r2SCAN predicts that Rb2PtAuO4 (Amm2) has a nearest neighbours (Au–O) of 1.99 Å, a nearest neighbours (Pt–O) of 1.99 Å and a nearest neighbours (Rb–O) of 2.82 Å. r²SCAN+U predicts that Al2FeCa2Si4BO16 (P-1, triclinic) has a magnetisation of 0.21 T.